Within r²SCAN+D3(BJ), Ga3AlP4 in I-42m, No. 121 (remark: doubtful: it includes the strain energy of another functional's geometry) is found to have a ΔHf of -0.56 eV atom⁻¹.